With MACE-MPA-0 (machine-learned potential), we obtain for IrRu3O8 in Cmmm ((010) in-plane biaxial strain of +2%) an energy relative to the unstrained cell of 13.04 meV/atom and a mean in-plane stress, positive in tension of 9.461 GPa.
With PET-MAD-S 1.6+D3(BJ) (machine-learned potential), we obtain for CuNaSe in P4/nmm ((110) in-plane biaxial strain of +0.8%) an energy relative to the unstrained cell of 0.583 meV/atom and a mean in-plane stress, positive in tension of 0.629 GPa.
With MACE-MPA-0 (machine-learned potential), we obtain for ordered Cd0.25Zn0.75 in Pmm2 (-1.6% axial strain in the [010] direction) an energy relative to the unstrained cell of 0.484 meV/atom and a uniaxial stress, positive in tension of -0.593 GPa.
With DFT-LDA, we obtain for ordered Hf0.5Zr0.5S2 in P-3m1 ((0001) in-plane biaxial strain of +1.6%) an energy relative to the unstrained cell of 5.459 meV/atom and a mean in-plane stress, positive in tension of 2.626 GPa.